ZnTe with Li impurities at 10^17.75 cm⁻³, grown at 1000 °C under conditions corresponding to 0.2 on a scale from anion-poor (0) to anion-rich (1) / r2SCAN / log₁₀ of the hole density in cm⁻³: 18.14 / log10 of the compensating charge density in cm⁻³: 15.31 / log₁₀ of the solute saturation concentration in cm⁻³: 20.57 / supersaturation (μ − μ_sat): -0.855 eV